First-principles data

## rhombohedral ordered Hf0.4Zr0.2Ti0.4N (R-3m)
PBEsol results
ΔH_f: -1.9 eV atom⁻¹

## Ga2Al3As3Sb2 (P1), neutral Al-on-Sb antisite (next to 3 Al and 1 Ga), 30-atom cell
r2SCAN0 results
remark: doubtful
total magnetic moment per cell: 0.000 μ_B

## GeSi3 (P3m1), P substituting for Si (site 6 of 9), 11.1% P
PBEsol results
remark: doubtful
total magnetic moment per cell: 0.161 μ_B
maximum site-projected spin moment: 0.025 μ_B

## orthorhombic Cu2FeSnS4 (CFTS) (Fmm2), germanium-for-tin substitution, 1/4 substitution
PBE results
ΔE_sub: 0.1 eV

## zinc blende gallium antimonide (F-43m)
HSE03 results
calculated energy gap: 0.3 eV
expt.: band gap 0.73 eV (zincblende, 300 K)

## monoclinic SnPtS2Se2 (P2/m), freestanding sheet, 1 ML
HSE06@PBE results
E_vac − E_CBM: 4.5 eV

## rhombohedral PbCdSeTe(11-20) (R3m), thickness t = 4.4 Å
PBE results
ionization energy: 5.2 eV

## orthorhombic Sr2PdAu3Ge4 (C222)
r2SCAN results
density of states N(E) averaged over approximately E_F ± 0.4 eV: 0.361 states/eV per atom
SrPd2Ge2–SrAu2Ge2 mixing energy (I4/mmm endmembers as reference): -1.559 meV atom⁻¹

## trigonal CaSbAsO6 (P312)
r2SCAN results
directional harmonic mean hole mass ⟨1/m_h*⟩⁻¹: 3.573 m0
CaSb2O6–CaAs2O6 mixing energy (P-31m endmembers as reference): 17.15 meV atom⁻¹

## Ge9Sn2C (Cm)
PBEsol results
crystallographic density D_x: 5.611 g/cm³
avg. NN distance r_NN: 2.310 Å
unit-cell edge length a: 6.891 Å
cell length b: 11.97 Å
lattice parameter c: 12.97 Å
conventional unit cell angle β: 90.86 degrees

## NbMoN2 (P63/mmc)
PBE results
density of states N(E) averaged over approximately E_F ± 0.2 eV: 0.353 states/eV per atom

## Ga4TeSe2S (P3m1), Hg substituting for Ga (site 2 of 4), 1 in 16
PET-OMat-S+D3(BJ) (machine-learned potential) results
ΔE_sub: 1.0 eV

## monoclinic ordered Hf0.5Zr0.5O2(0 1 0) (Pc), thickness t = 5.0 Å
PBEsol results
E_vac − E_CBM: 3.8 eV

## tetragonal Zr2N(1 0 0) (P4_2/mnm), thickness t = 5.4 Å
LDA results
vacuum work function: 2.8 eV

## rhombohedral ScGaAl2O6 (R3), neutral aluminum-on-gallium antisite defect, 40 atoms/cell
PBEsol results
mean outward relaxation of the nearest neighbours around the defect: -0.055 Å
largest displacement of a host atom: 0.066 Å

## In2GeSiO7 (Cm), F substituting for O (site 3 of 5), 1 in 21
SevenNet-0 (machine-learned potential) results
ΔE_sub: -0.4 eV